crystal  system  method  remark  result
substitutional indium (In_Si) near the interface in an amorphous SiO2-on-InGaZnO4 stack, both layers amorphous  0.3 Å into the amorphous SiO2 from interface 2, at a site bonded to 4 O  r2SCAN  one site in one model; the same calculation in HSE06 missed its lab check  (0/-1) charge transition level above the VBM of amorphous InGaZnO4 0.10 eV
extra O atom at an interstitial site near the amorphous Al2O3/amorphous InGaZnO4 interface  4.4 Å into the amorphous InGaZnO4 from interface 1, bonded to 2 O at charge +2, bonded to 2 Ga + 1 Zn at charge -2  HISS  one site in one model; a metastable level in HSE06; the defect moves or rebonds away from this site; its depth differs with its charge; the same calculation in HSE06 missed its lab check  (+1/0) charge transition level above the VBM of amorphous InGaZnO4 1.26 eV
an O vacancy with added S near the interface of amorphous HfO2 on amorphous InGaZnO4  5.7 Å into the amorphous HfO2 from interface 1  TASK  one site in one model; a metastable level in HSE06; the passivant doesn't stay bonded at the defect; includes a wider rearrangement of the stack; its depth differs with its charge; the same calculation in HSE06 missed its lab check  (+5/+4) charge transition level above the VBM of amorphous InGaZnO4 1.53 eV